Calculated properties

the reaction Rh(cod)(Cp)* → Rh(cyclo[CCHCHCHCH])(cod)* + H* on Rh(111) precovered with 5.1 O per nm² (1.57 nm² cell, cod: 1,5-cyclooctadiene) was studied in rev-vdW-DF2 (remark: the barrier may be too high, as the path starts above the reactants' lowest state), where its transition-state C–H bond length for the bond being broken equals 1.53 Å, its transition-state imaginary-mode wavenumber with immobile slab atoms, sign dropped equals 546 1/cm, its net atomic Bader charges summed over the adsorbate in the transition state equals 0.33 e and its ZPE correction to Ea,fwd equals -0.14 eV.

Within rev-vdW-DF2, *CHCHCHCHCHO + *O → *CHCHCHCHCO + *OH on Co(0001) is found to have a transition-state C–H bond length for the bond being broken of 1.48 Å, a H-O bond length in the transition state (forming bond) of 1.28 Å, a transition-state imaginary-mode wavenumber with immobile slab atoms, sign dropped of 1573 1/cm, a net atomic Bader charges summed over the adsorbate in the transition state of -1.95 e and a ZPE correction to Ea,fwd of -0.13 eV.

*CH₃N(C)CH₂C(CH₂)O + *O → *CH₃N(C)CH₂C(CH)O + *OH on Ni(111) was studied in rev-vdW-DF2, where its transition-state C–H bond length for the bond being broken equals 1.46 Å, its H-O bond length in the transition state (forming bond) equals 1.26 Å, its transition-state imaginary-mode wavenumber with immobile slab atoms, sign dropped equals 1565 1/cm, its net atomic Bader charges summed over the adsorbate in the transition state equals -1.55 e and its ZPE correction to Ea,fwd equals -0.15 eV.

HCO(a) → CO(a) + H(a) on the Mo(110) facet was studied in rev-vdW-DF2, where its transition-state C–H bond length for the bond being broken equals 1.42 Å, its transition-state imaginary-mode wavenumber with immobile slab atoms, sign dropped equals 581 1/cm, its net atomic Bader charges summed over the adsorbate in the transition state equals -1.01 e and its ZPE correction to Ea,fwd equals -0.13 eV.

Within rev-vdW-DF2, C₂H₆(ads) → C₂H₅(ads) + H(ads) on TiSi(210) (Si termination, b < c < a setting) is found to have a transition-state C–H bond length for the bond being broken of 1.74 Å, a transition-state imaginary-mode wavenumber with immobile slab atoms, sign dropped of 847 1/cm, a net atomic Bader charges summed over the adsorbate in the transition state of -0.58 e and a ZPE correction to Ea,fwd of -0.18 eV.

Within rev-vdW-DF2, the reaction Ni(dmap)* → Ni(CH3N(CH3)CH2C(CH3)O)* + H* on Ni/Si-terminated NiSi(111) (dmap: 1-dimethylamino-2-propoxide) (remark: the barrier may be too low, as DFT didn't follow the whole path) is found to have a transition-state C–H bond length for the bond being broken of 1.95 Å, a transition-state imaginary-mode wavenumber with immobile slab atoms, sign dropped of 356 1/cm, a net atomic Bader charges summed over the adsorbate in the transition state of -1.05 e and a ZPE correction to Ea,fwd of -0.19 eV.

Within rev-vdW-DF2, the reaction cyclo[CCHCHCHCH]* → cyclo[CCCHCHCH]* + H* on Al/Co-terminated CoAl(110) is found to have a transition-state C–H bond length for the bond being broken of 1.50 Å, a transition-state imaginary-mode wavenumber with immobile slab atoms, sign dropped of 741 1/cm, a net atomic Bader charges summed over the adsorbate in the transition state of -1.46 e and a ZPE correction to Ea,fwd of -0.14 eV.

the reaction CH3N(CH2)CHC(CH2)O* → CH2N(CH2)CHC(CH2)O* + H* on Cu(111) was studied in rev-vdW-DF2, where its transition-state C–H bond length for the bond being broken equals 1.87 Å, its transition-state imaginary-mode wavenumber with immobile slab atoms, sign dropped equals 714 1/cm, its net atomic Bader charges summed over the adsorbate in the transition state equals -0.80 e and its ZPE correction to Ea,fwd equals -0.18 eV.

the C–H scission step C5H5(a) → cyclo[CCHCHCHCH](a) + H(a) on the CoSi₂(110) slab with Co/Si termination was studied in rev-vdW-DF2, where its transition-state C–H bond length for the bond being broken equals 1.82 Å, its transition-state imaginary-mode wavenumber with immobile slab atoms, sign dropped equals 731 1/cm, its net atomic Bader charges summed over the adsorbate in the transition state equals -2.26 e and its ZPE correction to Ea,fwd equals -0.20 eV.

the reaction Ru(Cp)* → Ru(cyclo[CCHCHCHCH])* + H* on Ru(0001) was studied in rev-vdW-DF2, where its transition-state C–H bond length for the bond being broken equals 1.51 Å, its transition-state imaginary-mode wavenumber with immobile slab atoms, sign dropped equals 772 1/cm, its net atomic Bader charges summed over the adsorbate in the transition state equals -0.07 e and its ZPE correction to Ea,fwd equals -0.17 eV.

the reaction Ni(acac)2* → Ni(CH3C(O)CC(CH3)O)(acac)* + H* on Al/Ni-terminated NiAl(110) precovered with 7.3 CH3 per nm² (1.64 nm² cell, acac: acetylacetonate) was studied in rev-vdW-DF2, where its transition-state C–H bond length for the bond being broken equals 1.66 Å, its transition-state imaginary-mode wavenumber with immobile slab atoms, sign dropped equals 852 1/cm, its net atomic Bader charges summed over the adsorbate in the transition state equals -1.45 e and its ZPE correction to Ea,fwd equals -0.18 eV.

the reaction CH2CHCCH* → CH2CHCC* + H* on Si-terminated PtSi(011) (axes b < a < c) was studied in rev-vdW-DF2, where its transition-state C–H bond length for the bond being broken equals 1.61 Å, its transition-state imaginary-mode wavenumber with immobile slab atoms, sign dropped equals 1216 1/cm, its net atomic Bader charges summed over the adsorbate in the transition state equals -1.50 e and its ZPE correction to Ea,fwd equals -0.19 eV.

the reaction CH3CH2CH3* → CH3CH2CH2* + H* on Si-terminated MnP-type RhSi(011) (axes b < a < c) was studied in rev-vdW-DF2, where its transition-state C–H bond length for the bond being broken equals 1.49 Å, its transition-state imaginary-mode wavenumber with immobile slab atoms, sign dropped equals 1140 1/cm, its net atomic Bader charges summed over the adsorbate in the transition state equals -0.32 e and its ZPE correction to Ea,fwd equals -0.14 eV.

the surface step CH₃CCC(CH₃)O(ads) → CH₃C(O)CCCH₂(ads) + H(ads) on CsCl-structured RuSi(110) with mixed Ru/Si termination was studied in rev-vdW-DF2, where its transition-state C–H bond length for the bond being broken equals 1.66 Å, its transition-state imaginary-mode wavenumber with immobile slab atoms, sign dropped equals 716 1/cm, its net atomic Bader charges summed over the adsorbate in the transition state equals -1.67 e and its ZPE correction to Ea,fwd equals -0.13 eV.

the reaction Mo(N(CH3)2)* → Mo(CH3NCH2)* + H* on Si-terminated Mo5Si3(110) was studied in rev-vdW-DF2 (remark: the barrier may be too low, as DFT didn't follow the whole path), where its transition-state C–H bond length for the bond being broken equals 1.66 Å, its transition-state imaginary-mode wavenumber with immobile slab atoms, sign dropped equals 856 1/cm, its net atomic Bader charges summed over the adsorbate in the transition state equals 0.18 e and its ZPE correction to Ea,fwd equals -0.17 eV.

Within rev-vdW-DF2, the reaction CH* → C* + H* on Si-terminated hexagonal MoSi2(10-11) is found to have a transition-state C–H bond length for the bond being broken of 1.53 Å, a transition-state imaginary-mode wavenumber with immobile slab atoms, sign dropped of 1151 1/cm, a net atomic Bader charges summed over the adsorbate in the transition state of -2.12 e and a ZPE correction to Ea,fwd of -0.16 eV.

Within rev-vdW-DF2, scission of CH₂NCH* into CH₂NC* and H* on the (011) face of IrSi terminated by Si (axes b < a < c) is found to have a transition-state C–H bond length for the bond being broken of 1.49 Å, a transition-state imaginary-mode wavenumber with immobile slab atoms, sign dropped of 611 1/cm, a net atomic Bader charges summed over the adsorbate in the transition state of -0.82 e and a ZPE correction to Ea,fwd of -0.14 eV.

the cleavage of one H atom from adsorbed CH₂CH to form C₂H₂* and H* on the Sc/Si termination of ScSi(010) (axes chosen so that c < a < b) was studied in rev-vdW-DF2, where its transition-state C–H bond length for the bond being broken equals 1.53 Å, its transition-state imaginary-mode wavenumber with immobile slab atoms, sign dropped equals 947 1/cm, its net atomic Bader charges summed over the adsorbate in the transition state equals -2.04 e and its ZPE correction to Ea,fwd equals -0.13 eV.

the reaction CH3N(CH)CH2* → CH3N(CH)CH* + H* on Al/Rh-terminated RhAl(110) was studied in rev-vdW-DF2, where its transition-state C–H bond length for the bond being broken equals 1.66 Å, its transition-state imaginary-mode wavenumber with immobile slab atoms, sign dropped equals 817 1/cm, its net atomic Bader charges summed over the adsorbate in the transition state equals -0.64 e and its ZPE correction to Ea,fwd equals -0.14 eV.

CHCCHCCH* dissociation to CHCCHCC* + H* on the IrAl(110) surface exposing both Al and Ir was studied in rev-vdW-DF2 (remark: a much lower path may exist), where its transition-state C–H bond length for the bond being broken equals 1.38 Å, its transition-state imaginary-mode wavenumber with immobile slab atoms, sign dropped equals 407 1/cm, its net atomic Bader charges summed over the adsorbate in the transition state equals -1.35 e and its ZPE correction to Ea,fwd equals -0.16 eV.

the reaction CH3C* → CH2C* + H* on Ni-terminated δ-Ni2Si(100) (axes b < a < c) was studied in rev-vdW-DF2, where its transition-state C–H bond length for the bond being broken equals 1.81 Å, its transition-state imaginary-mode wavenumber with immobile slab atoms, sign dropped equals 566 1/cm, its net atomic Bader charges summed over the adsorbate in the transition state equals -1.01 e and its ZPE correction to Ea,fwd equals -0.11 eV.

surface decomposition of CH₃CHCH₂N(CH₃)CH₃* to CH₃CHCHN(CH₃)CH₃* + H* on the Al termination of θ-CuAl₂(001) was studied in rev-vdW-DF2, where its transition-state C–H bond length for the bond being broken equals 1.72 Å, its transition-state imaginary-mode wavenumber with immobile slab atoms, sign dropped equals 434 1/cm, its net atomic Bader charges summed over the adsorbate in the transition state equals -0.82 e and its ZPE correction to Ea,fwd equals -0.19 eV.

CH₂CCHC(a) → CHCCHC(a) + H(a) on the Ir(111) facet was studied in rev-vdW-DF2, where its transition-state C–H bond length for the bond being broken equals 1.38 Å, its transition-state imaginary-mode wavenumber with immobile slab atoms, sign dropped equals 615 1/cm, its net atomic Bader charges summed over the adsorbate in the transition state equals -0.53 e and its ZPE correction to Ea,fwd equals -0.15 eV.

the reaction CH2* → CH* + H* on Si-terminated TaSi2(10-12) was studied in rev-vdW-DF2, where its transition-state C–H bond length for the bond being broken equals 1.59 Å, its transition-state imaginary-mode wavenumber with immobile slab atoms, sign dropped equals 1065 1/cm, its net atomic Bader charges summed over the adsorbate in the transition state equals -1.68 e and its ZPE correction to Ea,fwd equals -0.11 eV.

Within rev-vdW-DF2, the reaction Co(iPr-amd)2* → Co(CH3CH(CH3)NC(CH3)NC(CH3)CH3)(iPr-amd)* + H* on Co/Si-terminated CoSi(100) (iPr-amd: N,N'-diisopropylacetamidinate) is found to have a transition-state C–H bond length for the bond being broken of 1.57 Å, a transition-state imaginary-mode wavenumber with immobile slab atoms, sign dropped of 699 1/cm, a net atomic Bader charges summed over the adsorbate in the transition state of -1.52 e and a ZPE correction to Ea,fwd of -0.16 eV.

Within rev-vdW-DF2, the reaction CHCHCHC* → CCHCHC* + H* on Si-terminated NbSi2(10-12) is found to have a transition-state C–H bond length for the bond being broken of 1.56 Å, a transition-state imaginary-mode wavenumber with immobile slab atoms, sign dropped of 1120 1/cm, a net atomic Bader charges summed over the adsorbate in the transition state of -2.88 e and a ZPE correction to Ea,fwd of -0.14 eV.